Relaxed structures from a DFT study of Ga on Si's site next to interstitial Cr in Si (Fd-3m)

They can include metastable forms and reference structures, such as a clean host or a free molecule. Learned potentials proposed many of the starting structures, and made any amorphous part.

A periodic cell (CrGaSi215, net moment 5 μB), relaxed in HSE06:
217
Lattice="16.3327 0 0 0 0 16.3327 0 -16.3327 0" pbc="T T T"
Si 0.682 -15.653 0.681
Si 6.134 -15.622 0.651
Si 11.573 -15.649 0.677
Si 3.405 -12.933 0.683
Si 8.85 -12.926 0.677
Si 14.293 -12.93 0.679
Si 0.68 -10.211 0.679
Si 6.126 -10.209 0.679
Si 11.57 -10.207 0.679
Si 3.409 -7.501 0.663
Si 8.846 -7.485 0.681
Si 14.288 -7.486 0.679
Si 0.666 -4.758 0.664
Si 6.115 -4.774 0.674
Si 11.566 -4.761 0.683
Si 3.392 -2.051 0.674
Si 8.877 -2.033 0.651
Si 14.29 -2.04 0.679
Si 4.766 -14.296 2.043
Si 10.23 -14.269 2.04
Si 15.652 -14.291 2.041
Si 2.041 -11.57 2.04
Si 7.487 -11.57 2.041
Si 12.935 -11.564 2.039
Si 4.764 -8.85 2.042
Si 15.641 -8.858 2.037
Si 10.209 -8.847 2.041
Si 1.983 -6.184 1.996
Si 7.487 -6.119 2.04
Si 12.929 -6.125 2.04
Si 4.743 -3.423 2.01
Si 10.203 -3.4 2.043
Si 15.649 -3.403 2.042
Si 2.047 -0.679 2.04
Si 12.929 -0.68 2.041
Si 7.574 -0.592 1.953
Si 3.33 -4.836 3.326
Ga 6.23 -1.937 3.298
Si 14.29 -15.651 3.401
Si 3.392 -15.645 3.412
Si 8.877 -15.622 3.394
Si 0.673 -12.923 3.402
Si 6.126 -12.932 3.402
Si 11.582 -12.917 3.402
Si 3.403 -10.211 3.402
Si 8.848 -10.209 3.401
Si 14.289 -10.21 3.403
Si 0.658 -7.509 3.409
Si 6.131 -7.487 3.396
Si 11.576 -7.493 3.402
Si 8.854 -4.774 3.412
Si 14.288 -4.764 3.402
Si 0.68 -2.035 3.396
Si 11.568 -2.041 3.402
Cr 4.783 -3.384 4.745
Si 2.034 -14.279 4.759
Si 7.484 -14.296 4.761
Si 12.929 -14.291 4.764
Si 4.765 -11.571 4.763
Si 10.208 -11.57 4.764
Si 15.648 -11.566 4.764
Si 2.041 -8.852 4.764
Si 7.486 -8.85 4.764
Si 12.933 -8.851 4.764
Si 4.764 -6.143 4.764
Si 10.221 -6.132 4.759
Si 15.647 -6.125 4.764
Si 2.024 -3.403 4.764
Si 7.517 -3.423 4.784
Si 12.928 -3.402 4.763
Si 10.203 -0.682 4.761
Si 15.649 -0.681 4.764
Si 4.743 -0.649 4.784
Si 11.566 -15.655 6.122
Si 0.666 -15.635 6.119
Si 6.115 -15.645 6.135
Si 3.402 -12.929 6.126
Si 8.845 -12.933 6.122
Si 14.287 -12.927 6.124
Si 0.679 -10.21 6.126
Si 6.126 -10.211 6.125
Si 11.572 -10.212 6.124
Si 3.398 -7.489 6.129
Si 8.864 -7.501 6.119
Si 14.29 -7.488 6.126
Si 0.678 -4.769 6.129
Si 11.571 -4.765 6.126
Si 8.854 -2.051 6.135
Si 14.288 -2.041 6.124
Si 6.201 -4.836 6.197
Si 3.33 -1.965 6.197
Si 4.768 -14.279 7.493
Si 10.207 -14.292 7.484
Si 15.644 -14.283 7.489
Si 2.041 -11.569 7.486
Si 7.487 -11.57 7.486
Si 12.93 -11.57 7.487
Si 4.764 -8.852 7.486
Si 10.216 -8.855 7.489
Si 15.652 -8.848 7.486
Si 7.532 -6.184 7.545
Si 2.039 -6.127 7.488
Si 12.93 -6.125 7.486
Si 4.764 -3.403 7.503
Si 10.22 -3.398 7.493
Si 15.647 -3.403 7.486
Si 7.487 -0.679 7.48
Si 12.929 -0.679 7.486
Si 1.983 -0.635 7.545
Si 8.846 -15.653 8.846
Si 14.288 -15.651 8.847
Si 0.68 -12.928 8.848
Si 11.568 -12.931 8.845
Si 3.401 -10.21 8.849
Si 8.849 -10.211 8.847
Si 14.291 -10.208 8.847
Si 0.678 -7.488 8.849
Si 11.571 -7.487 8.848
Si 3.398 -4.769 8.85
Si 14.29 -4.765 8.849
Si 6.131 -2.035 8.848
Si 3.409 -15.635 8.862
Si 6.125 -12.923 8.854
Si 6.119 -7.509 8.87
Si 8.864 -4.758 8.862
Si 0.658 -2.048 8.87
Si 11.576 -2.041 8.854
Si 2.039 -14.283 10.216
Si 7.487 -14.291 10.208
Si 12.929 -14.29 10.208
Si 4.764 -11.566 10.212
Si 10.21 -11.57 10.208
Si 15.652 -11.568 10.209
Si 7.49 -8.858 10.219
Si 2.041 -8.848 10.209
Si 12.931 -8.848 10.209
Si 4.764 -6.125 10.213
Si 10.216 -6.128 10.216
Si 15.652 -6.125 10.209
Si 2.041 -3.403 10.213
Si 7.486 -3.403 10.211
Si 12.933 -3.403 10.212
Si 4.764 -0.681 10.211
Si 10.209 -0.68 10.208
Si 15.641 -0.676 10.219
Si 0.68 -15.651 11.572
Si 6.126 -15.651 11.57
Si 11.57 -15.651 11.568
Si 3.403 -12.927 11.573
Si 8.848 -12.93 11.568
Si 14.291 -12.93 11.569
Si 0.68 -10.209 11.569
Si 6.124 -10.21 11.571
Si 11.569 -10.208 11.569
Si 3.401 -7.488 11.57
Si 8.849 -7.486 11.572
Si 14.291 -7.486 11.569
Si 0.679 -4.765 11.571
Si 6.126 -4.764 11.572
Si 11.572 -4.763 11.573
Si 3.403 -2.041 11.572
Si 8.848 -2.04 11.57
Si 14.289 -2.042 11.571
Si 4.764 -14.291 12.931
Si 10.21 -14.289 12.927
Si 15.653 -14.29 12.931
Si 2.041 -11.57 12.931
Si 7.489 -11.564 12.925
Si 12.93 -11.569 12.93
Si 4.764 -8.851 12.927
Si 10.209 -8.847 12.931
Si 15.651 -8.848 12.929
Si 2.041 -6.125 12.93
Si 7.487 -6.125 12.931
Si 12.929 -6.126 12.931
Si 4.765 -3.402 12.932
Si 10.208 -3.403 12.931
Si 15.648 -3.403 12.927
Si 2.041 -0.679 12.931
Si 7.487 -0.68 12.931
Si 12.935 -0.678 12.925
Si 3.405 -15.655 14.294
Si 14.293 -15.651 14.291
Si 8.85 -15.649 14.287
Si 0.682 -12.931 14.292
Si 6.126 -12.917 14.278
Si 11.57 -12.929 14.29
Si 3.403 -10.212 14.288
Si 8.848 -10.207 14.291
Si 14.291 -10.208 14.291
Si 0.68 -7.487 14.289
Si 6.125 -7.493 14.284
Si 11.568 -7.485 14.292
Si 3.402 -4.765 14.29
Si 8.845 -4.761 14.294
Si 14.287 -4.763 14.288
Si 0.673 -2.041 14.284
Si 6.126 -2.041 14.293
Si 11.582 -2.041 14.278
Si 7.488 -14.269 15.63
Si 2.039 -8.855 15.644
Si 4.768 -6.132 15.64
Si 15.644 -6.128 15.644
Si 2.034 -3.398 15.64
Si 10.23 -0.679 15.63
Si 2.043 -14.292 15.653
Si 12.933 -14.289 15.65
Si 4.764 -11.57 15.652
Si 10.21 -11.566 15.65
Si 15.653 -11.57 15.651
Si 7.487 -8.847 15.652
Si 12.929 -8.847 15.651
Si 10.207 -6.123 15.653
Si 7.484 -3.4 15.657
Si 12.929 -3.403 15.652
Si 4.766 -0.682 15.657
Si 15.652 -0.68 15.652

A periodic cell (CrGaSi215, charge +1, net moment 4 μB), relaxed in HSE06:
217
Lattice="16.3327 0 0 0 0 16.3327 0 -16.3327 0" pbc="T T T"
Si 8.919 -7.563 0.637
Si 3.302 -1.934 0.573
Si 6.121 -15.656 0.679
Si 0.656 -15.627 0.674
Si 11.572 -15.648 0.68
Si 3.403 -12.931 0.678
Si 8.847 -12.932 0.679
Si 14.288 -12.925 0.678
Si 0.68 -10.209 0.68
Si 6.125 -10.211 0.683
Si 11.585 -10.225 0.675
Si 3.389 -7.481 0.683
Si 14.294 -7.49 0.677
Si 0.675 -4.76 0.68
Si 6.187 -4.797 0.673
Si 11.584 -4.767 0.677
Si 8.863 -2.035 0.674
Si 14.291 -2.039 0.678
Ga 4.587 -3.307 1.946
Si 4.764 -14.292 2.039
Si 10.21 -14.29 2.04
Si 15.642 -14.276 2.041
Si 2.045 -11.568 2.039
Si 7.485 -11.573 2.042
Si 12.931 -11.579 2.044
Si 15.64 -8.861 2.04
Si 4.755 -8.841 2.031
Si 7.594 -6.195 1.982
Si 2.01 -6.146 2.047
Si 12.939 -6.128 2.04
Si 10.233 -3.388 2.027
Si 15.647 -3.401 2.04
Si 7.501 -0.683 2.033
Si 12.935 -0.674 2.039
Si 2.004 -0.647 2.036
Si 10.242 -8.88 2.055
Cr 6.084 -4.696 3.335
Si 3.407 -15.66 3.394
Si 8.848 -15.649 3.401
Si 14.293 -15.647 3.403
Si 0.687 -12.932 3.402
Si 6.124 -12.933 3.402
Si 11.566 -12.932 3.404
Si 3.407 -10.209 3.404
Si 8.846 -10.214 3.403
Si 14.288 -10.22 3.404
Si 0.656 -7.501 3.403
Si 6.122 -7.492 3.405
Si 11.587 -7.493 3.402
Si 3.329 -4.796 3.434
Si 8.906 -4.761 3.4
Si 14.293 -4.765 3.403
Si 0.675 -2.041 3.399
Si 6.188 -2.034 3.437
Si 11.584 -2.038 3.406
Si 2.049 -14.297 4.762
Si 7.484 -14.294 4.763
Si 12.931 -14.289 4.764
Si 4.766 -11.571 4.763
Si 10.206 -11.573 4.768
Si 15.653 -11.577 4.764
Si 2.023 -8.864 4.756
Si 12.936 -8.856 4.769
Si 7.499 -8.842 4.771
Si 4.68 -6.19 4.829
Si 10.234 -6.136 4.775
Si 15.644 -6.13 4.768
Si 2.01 -3.408 4.785
Si 12.939 -3.401 4.766
Si 7.595 -3.344 4.834
Si 4.763 -0.697 4.762
Si 10.223 -0.669 4.757
Si 15.652 -0.679 4.763
Si 0.682 -15.651 6.123
Si 6.122 -15.655 6.121
Si 11.575 -15.646 6.13
Si 3.404 -12.932 6.124
Si 8.845 -12.934 6.126
Si 14.291 -12.932 6.126
Si 0.674 -10.219 6.13
Si 6.125 -10.209 6.122
Si 11.57 -10.213 6.126
Si 8.862 -7.489 6.128
Si 14.291 -7.492 6.131
Si 0.656 -4.764 6.14
Si 6.122 -4.767 6.131
Si 11.587 -4.764 6.131
Si 3.389 -2.044 6.12
Si 14.294 -2.039 6.128
Si 3.353 -7.547 6.186
Si 8.919 -1.998 6.202
Si 4.764 -14.293 7.486
Si 10.209 -14.29 7.488
Si 15.653 -14.292 7.485
Si 2.042 -11.574 7.487
Si 7.488 -11.569 7.485
Si 12.932 -11.571 7.487
Si 4.771 -8.869 7.508
Si 10.215 -8.853 7.492
Si 15.653 -8.851 7.489
Si 2.023 -6.117 7.502
Si 7.499 -6.132 7.481
Si 12.936 -6.13 7.495
Si 4.755 -3.392 7.48
Si 10.242 -3.416 7.519
Si 15.64 -3.402 7.5
Si 2.039 -0.678 7.487
Si 7.479 -0.666 7.502
Si 12.933 -0.679 7.488
Si 3.402 -15.652 8.847
Si 14.293 -15.65 8.846
Si 0.679 -12.931 8.847
Si 6.125 -12.93 8.846
Si 11.571 -12.93 8.848
Si 8.848 -10.21 8.848
Si 14.291 -10.21 8.849
Si 6.125 -7.483 8.848
Si 3.407 -4.766 8.847
Si 0.68 -2.041 8.848
Si 6.125 -2.044 8.85
Si 8.851 -15.645 8.855
Si 3.399 -10.219 8.857
Si 0.674 -7.491 8.858
Si 11.57 -7.487 8.852
Si 8.846 -4.764 8.853
Si 14.288 -4.765 8.859
Si 11.585 -2.036 8.864
Si 2.04 -14.29 10.206
Si 7.486 -14.288 10.211
Si 12.931 -14.291 10.208
Si 4.765 -11.57 10.209
Si 10.21 -11.569 10.208
Si 15.652 -11.57 10.208
Si 2.042 -8.848 10.213
Si 7.488 -8.847 10.208
Si 12.932 -8.848 10.21
Si 4.766 -6.124 10.21
Si 10.206 -6.129 10.212
Si 15.653 -6.125 10.216
Si 2.045 -3.4 10.207
Si 7.485 -3.403 10.212
Si 12.931 -3.405 10.218
Si 4.762 -0.68 10.208
Si 10.208 -0.68 10.212
Si 15.652 -0.679 10.206
Si 6.125 -15.652 11.568
Si 11.569 -15.65 11.569
Si 0.678 -15.649 11.565
Si 3.4 -12.923 11.562
Si 8.849 -12.93 11.568
Si 14.291 -12.93 11.569
Si 0.679 -10.208 11.57
Si 6.125 -10.207 11.569
Si 11.571 -10.209 11.569
Si 3.404 -7.486 11.571
Si 8.845 -7.488 11.573
Si 14.291 -7.487 11.571
Si 0.687 -4.763 11.57
Si 6.124 -4.763 11.572
Si 11.566 -4.765 11.571
Si 3.403 -2.04 11.57
Si 8.847 -2.041 11.571
Si 14.288 -2.039 11.564
Si 4.763 -14.275 12.914
Si 10.208 -14.29 12.929
Si 15.652 -14.29 12.929
Si 2.04 -11.567 12.929
Si 7.486 -11.572 12.927
Si 12.931 -11.569 12.93
Si 4.764 -8.847 12.932
Si 10.209 -8.849 12.928
Si 15.653 -8.846 12.931
Si 2.049 -6.123 12.936
Si 7.484 -6.124 12.932
Si 12.931 -6.125 12.928
Si 4.764 -3.4 12.931
Si 10.21 -3.401 12.929
Si 15.642 -3.403 12.915
Si 2.038 -0.676 12.923
Si 7.486 -0.681 12.932
Si 12.93 -0.679 12.927
Si 8.847 -15.65 14.289
Si 3.397 -15.624 14.263
Si 14.288 -15.649 14.288
Si 0.678 -12.926 14.288
Si 6.125 -12.93 14.291
Si 11.569 -12.93 14.289
Si 3.402 -10.208 14.291
Si 8.851 -10.216 14.283
Si 14.293 -10.207 14.289
Si 0.682 -7.484 14.29
Si 6.122 -7.482 14.294
Si 11.575 -7.491 14.285
Si 3.407 -4.755 14.299
Si 8.848 -4.762 14.288
Si 14.293 -4.764 14.286
Si 0.656 -2.036 14.266
Si 6.121 -2.04 14.294
Si 11.572 -2.041 14.287
Si 2.038 -14.285 15.647
Si 7.479 -8.863 15.638
Si 2.039 -8.848 15.65
Si 10.223 -6.118 15.641
Si 2.003 -3.397 15.619
Si 12.935 -3.4 15.646
Si 10.217 -0.673 15.645
Si 15.646 -0.676 15.647
Si 4.758 -0.641 15.613
Si 7.486 -14.293 15.653
Si 12.93 -14.288 15.65
Si 4.762 -11.569 15.651
Si 10.208 -11.573 15.651
Si 15.652 -11.567 15.651
Si 12.933 -8.849 15.651
Si 4.763 -6.124 15.668
Si 15.652 -6.124 15.65
Si 7.501 -3.394 15.655

A periodic cell (CrGaSi215, charge +1, net moment 4 μB), relaxed in HSE06:
217
Lattice="16.3327 0 0 0 0 16.3327 0 -16.3327 0" pbc="T T T"
Si 6.131 -15.619 0.641
Si 6.12 -4.785 0.648
Si 3.382 -2.047 0.648
Si 8.881 -2.035 0.641
Si 0.68 -15.65 0.677
Si 11.576 -15.647 0.676
Si 3.405 -12.936 0.687
Si 8.852 -12.923 0.676
Si 14.294 -12.929 0.678
Si 0.68 -10.213 0.681
Si 6.128 -10.207 0.683
Si 11.571 -10.206 0.678
Si 3.411 -7.502 0.661
Si 8.85 -7.487 0.677
Si 14.286 -7.487 0.681
Si 0.664 -4.756 0.661
Si 11.563 -4.762 0.687
Si 14.293 -2.039 0.683
Si 7.595 -0.572 1.94
Si 4.773 -14.299 2.045
Si 10.236 -14.263 2.035
Si 15.653 -14.291 2.04
Si 2.042 -11.571 2.042
Si 7.488 -11.57 2.041
Si 12.938 -11.561 2.038
Si 15.642 -8.857 2.037
Si 4.762 -8.847 2.045
Si 10.209 -8.847 2.04
Si 1.981 -6.185 1.991
Si 7.484 -6.12 2.027
Si 12.928 -6.124 2.042
Si 4.733 -3.435 1.966
Si 10.2 -3.394 2.045
Si 15.652 -3.404 2.045
Si 2.047 -0.683 2.027
Si 12.93 -0.678 2.041
Ga 6.22 -1.945 3.223
Si 3.339 -4.829 3.319
Si 3.404 -15.668 3.401
Si 14.292 -15.651 3.4
Si 8.887 -15.613 3.396
Si 0.681 -12.931 3.402
Si 6.128 -12.931 3.402
Si 11.586 -12.914 3.401
Si 3.404 -10.21 3.404
Si 8.848 -10.208 3.4
Si 14.29 -10.209 3.403
Si 0.659 -7.507 3.409
Si 6.136 -7.48 3.393
Si 11.568 -7.486 3.402
Si 8.831 -4.762 3.4
Si 14.289 -4.763 3.404
Si 0.687 -2.031 3.393
Si 11.568 -2.039 3.402
Cr 4.833 -3.334 4.721
Si 2.046 -14.293 4.76
Si 7.488 -14.294 4.759
Si 12.931 -14.291 4.763
Si 4.765 -11.572 4.762
Si 10.209 -11.568 4.763
Si 15.654 -11.569 4.763
Si 2.045 -8.848 4.764
Si 7.484 -8.85 4.763
Si 12.931 -8.845 4.763
Si 4.761 -6.131 4.76
Si 10.205 -6.12 4.76
Si 15.651 -6.122 4.764
Si 2.037 -3.405 4.761
Si 7.493 -3.437 4.826
Si 12.928 -3.402 4.762
Si 4.731 -0.673 4.826
Si 10.205 -0.679 4.759
Si 15.65 -0.683 4.763
Si 6.134 -15.654 6.139
Si 11.567 -15.653 6.124
Si 0.665 -15.638 6.117
Si 3.404 -12.932 6.122
Si 8.847 -12.932 6.124
Si 14.289 -12.927 6.124
Si 0.681 -10.208 6.126
Si 6.125 -10.212 6.123
Si 11.573 -10.21 6.124
Si 3.396 -7.481 6.137
Si 8.861 -7.502 6.117
Si 14.291 -7.485 6.126
Si 0.686 -4.771 6.137
Si 11.567 -4.763 6.122
Si 8.844 -2.033 6.139
Si 14.288 -2.042 6.123
Si 6.184 -4.834 6.233
Si 3.333 -1.982 6.233
Si 4.766 -14.287 7.486
Si 10.211 -14.289 7.485
Si 15.644 -14.283 7.489
Si 2.04 -11.573 7.483
Si 7.487 -11.571 7.485
Si 12.931 -11.568 7.487
Si 4.764 -8.854 7.485
Si 10.216 -8.855 7.489
Si 15.651 -8.848 7.486
Si 2.039 -6.128 7.501
Si 12.926 -6.126 7.483
Si 4.767 -3.4 7.545
Si 10.211 -3.401 7.486
Si 15.646 -3.403 7.484
Si 7.493 -0.673 7.502
Si 12.929 -0.679 7.485
Si 7.529 -6.202 7.557
Si 1.965 -0.637 7.557
Si 14.287 -15.651 8.846
Si 0.679 -12.928 8.847
Si 6.127 -12.929 8.848
Si 11.571 -12.929 8.846
Si 3.399 -10.212 8.844
Si 8.848 -10.212 8.847
Si 14.291 -10.208 8.848
Si 11.571 -7.488 8.847
Si 14.288 -4.768 8.844
Si 11.57 -2.04 8.848
Si 3.41 -15.641 8.861
Si 8.855 -15.645 8.855
Si 0.675 -7.492 8.853
Si 6.112 -7.519 8.88
Si 3.392 -4.775 8.872
Si 8.858 -4.757 8.861
Si 0.648 -2.055 8.88
Si 6.14 -2.027 8.872
Si 2.037 -14.285 10.213
Si 7.487 -14.287 10.21
Si 12.93 -14.289 10.207
Si 4.763 -11.571 10.204
Si 10.211 -11.569 10.207
Si 15.651 -11.569 10.209
Si 2.041 -8.852 10.208
Si 7.492 -8.864 10.223
Si 12.931 -8.848 10.209
Si 4.764 -6.132 10.225
Si 10.214 -6.13 10.213
Si 15.648 -6.126 10.208
Si 2.035 -3.402 10.225
Si 7.49 -3.406 10.222
Si 12.929 -3.404 10.204
Si 4.761 -0.676 10.222
Si 10.212 -0.679 10.21
Si 15.636 -0.675 10.223
Si 0.679 -15.651 11.571
Si 11.573 -15.65 11.569
Si 6.128 -15.646 11.574
Si 3.403 -12.928 11.569
Si 8.849 -12.927 11.569
Si 14.292 -12.93 11.569
Si 0.68 -10.21 11.57
Si 6.123 -10.218 11.569
Si 11.57 -10.208 11.569
Si 3.398 -7.495 11.574
Si 8.849 -7.488 11.571
Si 14.289 -7.487 11.57
Si 0.672 -4.769 11.574
Si 6.127 -4.766 11.577
Si 11.571 -4.764 11.569
Si 3.4 -2.04 11.577
Si 8.854 -2.039 11.574
Si 14.282 -2.044 11.569
Si 4.764 -14.286 12.931
Si 10.212 -14.288 12.926
Si 15.653 -14.289 12.931
Si 2.041 -11.571 12.93
Si 7.489 -11.564 12.926
Si 12.931 -11.568 12.929
Si 4.763 -8.859 12.926
Si 10.211 -8.846 12.931
Si 15.651 -8.849 12.929
Si 2.036 -6.131 12.929
Si 7.489 -6.128 12.932
Si 12.928 -6.126 12.929
Si 4.763 -3.403 12.931
Si 10.213 -3.403 12.931
Si 15.64 -3.404 12.926
Si 2.038 -0.677 12.932
Si 7.489 -0.678 12.929
Si 12.935 -0.677 12.926
Si 3.404 -15.65 14.29
Si 14.294 -15.65 14.29
Si 8.852 -15.647 14.284
Si 0.682 -12.931 14.291
Si 6.125 -12.915 14.28
Si 11.571 -12.929 14.29
Si 3.403 -10.216 14.291
Si 8.849 -10.206 14.29
Si 14.291 -10.208 14.291
Si 0.677 -7.489 14.291
Si 6.126 -7.5 14.278
Si 11.569 -7.485 14.291
Si 3.398 -4.768 14.282
Si 8.849 -4.763 14.29
Si 14.283 -4.764 14.291
Si 0.666 -2.04 14.278
Si 6.127 -2.04 14.285
Si 11.585 -2.041 14.28
Si 7.492 -14.266 15.627
Si 12.935 -14.288 15.649
Si 10.212 -11.565 15.649
Si 15.653 -11.57 15.65
Si 2.037 -8.858 15.645
Si 12.93 -8.846 15.65
Si 4.763 -6.14 15.626
Si 15.642 -6.13 15.645
Si 2.027 -3.403 15.626
Si 7.487 -3.399 15.646
Si 4.768 -0.68 15.646
Si 10.234 -0.674 15.627
Si 2.044 -14.29 15.652
Si 4.764 -11.57 15.658
Si 7.487 -8.848 15.651
Si 10.209 -6.123 15.652
Si 12.929 -3.402 15.658
Si 15.651 -0.68 15.651
